DFT results

1. HfZrTi2Ge4 (space group Pmm2), 1 + 1 superlattice: TPSS density of states within about 0.4 eV of the Fermi level 0.521 states/eV per atom
2. WSiGe (space group Cmmm), 1 + 1 superlattice: r2SCAN+D3(BJ) density of states within about 0.4 eV of the Fermi level 0.153 states/eV per atom
3. Mn2NiCuBiSb (space group Pmm2), 1 + 1 superlattice: PBEsol density of states within about 0.4 eV of the Fermi level 0.371 states/eV per atom, spin polarisation near the Fermi level -2.83 %, largest spin moment on one atom 3.872 μB
4. PtPdTe2Se2 (space group P2), 2 + 2 superlattice: PBE density of states within about 0.4 eV of the Fermi level 0.396 states/eV per atom
5. HfMgZn4 (space group F-43m), 1 + 1 superlattice: r2SCAN (remark: doubtful) density of states within about 0.4 eV of the Fermi level 0.518 states/eV per atom
6. Nb4CN2 (space group I-4m2): rSCAN density of states within about 0.4 eV of the Fermi level 0.430 states/eV per atom
7. PdNiSi2 (space group Pmn2_1): PBE density of states within about 0.4 eV of the Fermi level 0.294 states/eV per atom
8. VCoCuAl (space group P4mm): PBE density of states within about 0.4 eV of the Fermi level 0.845 states/eV per atom, spin polarisation near the Fermi level -1.93 %, largest spin moment on one atom 0.548 μB